Simulation summary

| Formula | Symmetry | System | Functional | Remark | Result |
|---|---|---|---|---|---|
| adsorbate-free W (110) facet | - | surface W atom (bonded to 10 W, and to C and Al of the adsorbate; 0.1 Å above the adsorbate-free surface's top heavy atom) beside intact adsorbed AlMe2(OiPr), coverage 0.88 per nm² | r2SCAN on r2SCAN+rVV10 geometries | at best metastable, as a reacted form is lower | Bader effective charge of tungsten in the ground state 0.11 e; Bader charge on core-ionised W, counting the hole's positive charge -0.50 e |
| unfunctionalized ZrN(100) | - | ordered monolayer of the phosphonic acid C18H39O3P (R-PO(OH)2 → RPO3H* + ½ H2, R = octadecyl), 3.82 molecules per nm², 2 per cell | r2SCAN+rVV10 on rev-vdW-DF2 geometries | this kind of calculation missed its lab check; such changes were mostly too negative | ΔWF upon coating 0.37 eV |
| gas-phase reaction W(SiMe3)Cl5 → WCl5 + SiMe3 | - | - | ωB97M-V//PBE0-D3(BJ) | not checked against measurements; spin-orbit coupling is treated only roughly | reaction Gibbs free energy at 700 K and 1 bar 16 kJ/mol |
| bare silicon (001) surface with a 2×1 reconstruction | - | band of the Ge-Si stretch of SiH bonded to two Cl and Ge (one mode per cell) at the reacting site after the step SiH2Cl2(g) → SiHCl2* + H* (at neighbouring atoms of two dimers in one row (bare Ge and bare Ge)), 2.4 nm² cell | r2SCAN+rVV10 | not checked against measurements; the product may have lower forms | IR intensity per cell with the field normal to the surface 0.4 km/mol |
| bixbyite In2O3 | Ia-3 | N on O's site next to Si on In's site, charge +4, C1 symmetry, atom: the defect's Si, with 3 O and 1 N as neighbours | r²SCAN | the defect has a further local mode, which wasn't calculated | ω<sub>E</sub> (stiffest axis, all other atoms clamped) 708 cm-1; ν̃_E (intermediate-stiffness axis, all other atoms fixed) 615 cm-1; single-atom vibrational frequency in the softest direction with all other atoms frozen 601 cm-1 |
| amorphous SiO<sub>2</sub> after drying, with 1.4 free OH/nm² and exposed, strained Si centers | - | N atom (in C9H17N2Zr; bonded to 2 C and Zr; N-C 1.44 to 1.45 Å, N-Zr 2.05 Å) of reacted ZrCp(NMe2)3 (split into C9H17N2Zr (on O) and C2H6N (on Si)), coverage 0.69 per nm² | HSE06 ΔSCF on r2SCAN+rVV10 geometries | not checked against measurements; one small patch, and a learned potential made the glass; the surface is metastable, as it has a lower form; other products may be lower | N 1s BE shift relative to the average over 3 N atoms with 2 C and one Zr neighbor in free ZrCp(NMe2)3 molecules 0.10 eV |
| wurtzite aluminum nitride | P6<sub>3</sub>mc, #186 | calcium–gallium defect pair (Ca<sub>Al</sub>–Ga<sub>Al</sub>), charge +1, spin 1, about C1 symmetry, nucleus: Ga with 4 N at 1.92 to 1.95 Å, part of the defect, 1.95 Å from the atom with the most spin | r2SCAN on HSE06 geometries | - | e²qQ/h for ⁶⁹Ga 19.4 MHz; Voronoi spin population of the atom -0.006 electrons |
| bare Si<sub>0.5</sub>Ge<sub>0.5</sub>(100) slab with surface dimers buckled in a p(2 × 2) pattern | - | surface Si atom (bonded to Si and 2 Ge, and to O of the adsorbate; 0.6 Å below the adsorbate-free surface's top heavy atom) beside reacted AlMe2(OiPr) (split into C4H10AlO (on Ge and Si) and CH3 (on Si)), coverage 0.82 per nm² | r2SCAN ΔSCF on r2SCAN+rVV10 geometries | its lab check passed, but had no case like this; one random arrangement of the alloy; other products may be lower | BE(Si 2p3/2) relative to E<sub>vac</sub> of the surface prior to adsorption (single-line experimental calibration) 105.11 eV; Si 2p3/2 chemical shift referenced to the substrate's own Si 2p3/2 line 0.90 eV; ΔBE_initial(Si 2p3/2) vs. substrate peak 0.75 eV; Si 2p3/2 XPS shift due to final-state effects, measured from the substrate's own peak 0.15 eV |